First-principles data

According to HSE06, the Ti_Hf defect in ferroelectric orthorhombic hafnium oxide (charge -2, spin 1, about C1 symmetry, nucleus: O with 2 Hf at 2.03 to 2.04 Å and 1 Ti at 2.15 Å, 2.15 Å from the atom with the most spin) (remark: the electron may be partly the host's own; the sign means little, as η is near 1) has a quadrupolar coupling constant χ of oxygen-17 of 1.24 MHz and a quadrupolar asymmetry parameter ηQ of 0.92.